First-principles data

[PBEsol+DMFT] HoMn2Si2 (I4/mmm): largest lasting moment of a d shell in the paramagnet = 1.787 μB, largest instantaneous moment of a d shell = 2.522 μB
[DFT-PBEsol] In3Ga2PSb4 (Imm2), (010) surface, 8.8 Å film: surface energy = 0.49 J/m²
[DFT-PBEsol] LaNa2Se4Y (P2/m, no. 10), Br_Se (next to 1 La, 3 Na and 2 Y), on 1 of 16 sublattice sites (remark: doubtful): net spin moment of the cell = 0.224 μB, largest spin moment on one atom = 0.020 μB
[DFT (LDA)] CN3Zr4 (P4/mmm, no. 123), Ge_C, on 1 of 4 sublattice sites (remark: doubtful: it includes the strain energy of another functional's geometry): substitution energy = 3.87 eV